Computed values

## near-interface O vacancy in interface model 2 of SiO2 on Si(001), 5.2 Å into the a-SiO2 from interface 1
DFT (r2SCAN) results
remark: one site in one model; one charge is only metastable; the same calculation in HSE06 missed its lab check
transition level above valence band of Si (+2/0): -0.87 eV
transition level above valence band of Si (+1/0): -1.92 eV

## near-interfacial nitrogen vacancy in the Si3N4/Si(111) system, 4.5 Å from interface 1 in a-Si3N4, coordinated by 3 Si
DFT (r2SCAN) results
remark: one site in one model; a metastable level in HSE06; the same calculation in HSE06 missed its lab check
transition level above valence band of Si (+1/0): 0.24 eV

## Si vacancy defect near the (001) Si/HfO2 interface, 0.3 Å into the Si from interface 2, the lower (001) face of Si against HfO2, at a site bonded to 2 O + 2 Si
HISS results
remark: one site in one model; one charge is only metastable; includes a wider rearrangement of the stack; the same calculation in HSE06 missed its lab check
transition level above valence band of Si (0/-1): 1.59 eV

## N_2O≡Si• dangling bond with added S, near the Si4O5N2/Si(001) interface, 1.9 Å into the a-Si4O5N2 from interface 1
hybrid DFT (HSE06) results
remark: one site in one model; a lower structure may be missing; this method missed its lab check
transition level above valence band of Si (0/-1): 0.46 eV

## O vacancy near the interface of HfO2/SiO2 on Si(001), 0.8 Å deep in a-SiO2 beyond interface no. 3 (second interface of SiO2 with HfO2), 2 Hf and 1 Si around the site
hybrid DFT (HSE06) results
remark: one site in one model; one charge is only metastable; the defect moves or rebonds away from this site; not converged with the cell's size; this method missed its lab check
transition level above valence band of Si (+1/0): -0.78 eV
transition level below conduction band of Si (+1/0): 1.91 eV
transition level above valence band of amorphous HfO2 (+1/0): 2.44 eV
transition level below conduction band of amorphous HfO2 (+1/0): 3.12 eV
transition level above valence band of amorphous SiO2 (+1/0): 3.07 eV
transition level below conduction band of amorphous SiO2 (+1/0): 4.41 eV

## H interstitial close to the Si(001)/Al2O3 interface, 0.2 Å into the amorphous Al2O3 from interface 1, the upper (001) face of Si against Al2O3, bonded to 1 O at charge +1, bonded to 1 Si at charge -1
hybrid DFT (HSE06) results
remark: one site in one model; a metastable level; its rebonding leaves an atom further out short of a bond; this method missed its lab check
transition level above valence band of Si (0/-1): 0.42 eV
transition level below conduction band of Si (0/-1): 0.70 eV
transition level above valence band of amorphous Al2O3 (0/-1): 2.63 eV
transition level below conduction band of amorphous Al2O3 (0/-1): 2.81 eV

## O vacancy near the interface of Hf0.5Zr0.5O2/SiO2 on Si(001), depth 1.3 Å in a-SiO2 from interface 4, the lower face of Si(001), with 2 Si nearest neighbours
HISS results
remark: one site in one model; a metastable level in HSE06; the same calculation in HSE06 missed its lab check
transition level above valence band of Si (+2/+1): 0.28 eV

## O vacancy near the interface of ZrO2/SiO2 on Si(001), 2.8 Å into amorphous ZrO2 from interface 3 (the second SiO2/ZrO2 interface), site bonded to 4 Zr
hybrid DFT (HSE06) results
remark: one site in one model; one charge is only metastable; the glass itself may hold the carrier; the defect moves or rebonds away from this site; a lower structure may be missing; this method missed its lab check
transition level above valence band of Si (+2/+1): 1.16 eV
transition level below conduction band of Si (+2/+1): -0.04 eV
transition level above valence band of amorphous ZrO2 (+2/+1): 4.41 eV
transition level below conduction band of amorphous ZrO2 (+2/+1): 0.65 eV
transition level above valence band of amorphous SiO2 (+2/+1): 5.01 eV
transition level below conduction band of amorphous SiO2 (+2/+1): 2.46 eV

## a Si vacancy near the interface of Si2N2O on Si(001), 0.9 Å into the Si from interface 1, at a site bonded to 2 N + 2 Si
hybrid DFT (HSE06) results
remark: one site in one model; one charge is only metastable; a nearby site is lower; a lower state of another sort isn't counted; includes a wider rearrangement of the stack; the carrier is trapped on other atoms nearby; its rebonding leaves an atom further out short of a bond; this method missed its lab check
transition level above valence band of Si (-1/-2): 1.21 eV
transition level below conduction band of Si (-1/-2): -0.09 eV
transition level above valence band of amorphous Si2N2O (-1/-2): 2.71 eV
transition level below conduction band of amorphous Si2N2O (-1/-2): 2.29 eV